formula & space group & system & theory & remark & ²⁷Al isotropic hyperfine coupling constant [MHz] & ²⁷Al anisotropic hyperfine constant b (A∥ = a + 2b) [MHz] \\
\hline
theta-Al$_{2}$O$_{3}$ & - & V$_{\mathrm{Al}}$, charge -2, spin 1/2, on the Al site with 4 O at a mean 1.77 Å, about Cs symmetry, nucleus: Al with 6 O at 1.84 to 1.96 Å, part of the defect, 3.55 Å from the atom with the most spin & r2SCAN on HSE06 geometries & the isotropic part lacks core polarization & -0.79 & 0.42 \\
wurtzite AlN & P63mc & vacancy of N, charge 0, spin 1/2, about Cs symmetry, nucleus: Al with 4 N at 1.88 to 1.90 Å, 5.89 Å from the atom with the most spin, mean of 2 alike & PBEsol on HSE06 geometries & the isotropic part lacks core polarization & 10.5 & 1.08 \\